At the LAK level, CaScS2 (space group P4/mmm) shows a theoretical energy band gap of 0.0 eV.
According to hybrid DFT (HSE06), AgPdGa (space group P-6m2) (on the lattice of MgPdGa) has a softest optical mode frequency at q = 0 (negative if unstable) of 13.74 cm-1.
According to r2SCAN+D4, AgLi4NBr2 (space group R-3m) has a m_h* (harmonic average over directions) of 0.990 mₑ.
At the DFT-PBEsol level, rhombohedral CdPb6STe6 (space group No. 160) shows a Debye temperature from elastic constants of 171.1 K.